DFT results

formula	space group	system	method	calculated band gap [eV]
RbPdF6	R-3m	(11-20) surface, 7.7 Å film	DFT-PBEsol	0.00